Computed values

Mg3RhPd2In3 (P-62m) | r2SCAN | average atomic basin volume of magnesium from Bader analysis: 6.3 Å3 | average atomic basin volume of rhodium from Bader analysis: 23.4 Å3 | average atomic basin volume of palladium from Bader analysis: 27.9 Å3 | average atomic basin volume of indium from Bader analysis: 22.6 Å3
Na2ZnPo2 (Ibam) | r2SCAN+rVV10 | average atomic basin volume of sodium from Bader analysis: 10.8 Å3 | average atomic basin volume of zinc from Bader analysis: 17.4 Å3 | average atomic basin volume of polonium from Bader analysis: 56.0 Å3
Yb2V2O7 pyrochlore | r2SCAN+U (remark: One compound that might be among its lowest competing phases, Yb2V3O9 (structure by analogy, space group P1, with 28 atoms in its primitive cell), went uncalculated, so the energy above the hull may be too low) | ΔE_hull: 23 meV per atom
SrPdSn3 (I4mm) | r2SCAN | mean imaginary dielectric constant ε₂ due to interband transitions at wavelengths of 800 to 2500 nm: 30